First-principles data

Within PBEsol, Ag2 Cu1 Sn1 in Pmm2 is found to have an energy of formation of 0.0 eV/atom.
Al3 Ga2 N6 Sc1 in Cm was studied in r2SCAN, where its energy of formation equals -1.3 eV/atom.
ordered Cd0.75Hg0.25Te in Pm was studied in r2SCAN (remark: doubtful: it includes the strain energy of another functional's geometry), where its energy of formation equals -0.5 eV/atom.
Within PBEsol, ordered BiIn0.5Ga0.5O3 in P-6m2 is found to have an energy of formation of -1.4 eV/atom.
Co1 Ga5 Y1 in P4/mmm was studied in MACE-MPA-0 (machine-learned potential), where its energy of formation equals -0.5 eV/atom.
A two-dimensional crystal of ordered ZrS1.5Se0.5 was studied in r2SCAN+SOC (remark: doubtful: it includes the strain energy of another functional's geometry), where its energy of formation equals -1.7 eV/atom.
Within LDA, L12 MnPt3 in Pm-3m is found to have an energy of formation of -0.2 eV/atom.
Within MACE-MPA-0+D3(BJ) (machine-learned potential), KGaGeO4 in P63 is found to have an energy of formation of -2.0 eV/atom.